[EV93] Ba2ZnBi2 in Cmc21, (100) surface, 7.3 Å film: theoretical band gap = 0.55 eV
[HISS] orthorhombic Ag1 Cs2 Cu1 O4 in Amm2, orthorhombic, (010) slab, 5.2 Å film: theoretical band gap = 3.69 eV
[vdW-DF3-opt2] Al5NAs4 in Cm, (010) surface, 7.7 Å film: theoretical band gap = 1.31 eV
[HSE06] rhombohedral C1 Ta1 Ti1 Zn1 in R3m, rhombohedral: theoretical band gap = 0.00 eV
[LDA] tetragonal Cd1 Sn4 Te5 in I4, tetragonal, (100) slab, 9.8 Å film (remark: doubtful: the gap is so narrow that the bands may be crossed or inverted): theoretical band gap = 0.10 eV
[r²SCAN] hexagonal Hg2 U1 in P6/mmm, hexagonal, (11-20) slab, 7.6 Å film: theoretical band gap = 0.00 eV
[WC] monoclinic Au2 La3 Si4 in C2/m, monoclinic, (001) slab, 8.3 Å film: theoretical band gap = 0.00 eV
[HSE06] Ti2C in Pnma: theoretical band gap = 0.00 eV
[vdW-DF3-opt1] tetragonal Cu4 Y1 Zn2 in I4/mmm, tetragonal, (101) slab, 11.6 Å film: theoretical band gap = 0.00 eV
[HSE06] P2WO8 in P-3m1, sheet, 1 layer: theoretical band gap = 2.90 eV
[r2SCAN+SOC] monoclinic C2 Mo1 N2 Zr3 in Cm, monoclinic, (010) slab, 8.0 Å film: theoretical band gap = 0.00 eV
[PBE0-1/3] Li2RaGeTe3Se in Cm: theoretical band gap = 2.50 eV